formula, symmetry, case, theory, result, experimental value
8H-SiC, #186, "P dopant on a C site (PC) (site 2 of 4), 3.12% P-doped", r2SCAN, "cell length a 3.097 Å; c-axis lattice parameter 20.27 Å; doped-site bond distance d_avg, averaged over the 4 nearest neighbours 2.147 Å; relative change in volume per atom 1.867 %", -
VWN2, #194, "neutral interstitial B atom (B_i), supercell size: 32 atoms", PBEsol, DOS within ~0.4 eV of E_F 0.317 states/eV per atom, -
OsLiO3, #167, -, PBEsol, cell length a 5.092 Å; c-axis lattice parameter 13.00 Å; ρ 8.368 g cm⁻³; mean nearest-neighbour (NN) spacing 1.910 Å; shortest interatomic distance 1.903 Å, "a = 5.07, c = 13.224 Å (centrosymmetric R-3c, 300 K, neutron diffraction)"
(100) SnNi3 surface, #59, 4.3 Å thin film, r2SCAN, workfunction 4.70 eV, -